DFT results

crystal & symmetry & method & result \\
\hline
AsMnPd & Pnma, no. 62 & r²SCAN & calculated energy band gap 0.00 eV \\
CrI2·2H2O & C2/m & r2SCAN+U+rVV10 & absolute difference between majority- and minority-spin VBM energies 1.62 eV; width of the fully spin-polarized energy window above the CBM 1.79 eV \\
BaSn2O2(OH)2 & P21/m & r²SCAN & r2SCAN band gap before spin-orbit correction 2.24 eV \\
LaPtCuSn2 & P4/nmm & r²SCAN & number of 5d electrons per lanthanum atom in filled states 2.1; occupied La 5d band center relative to the Fermi level -2.36 eV; number of 4f electrons per lanthanum atom in filled states 0.2; occupied La 4f band center relative to the Fermi level -1.65 eV; number of 5d electrons per platinum atom in filled states 9.0; occupied Pt 5d band center relative to the Fermi level -3.76 eV \\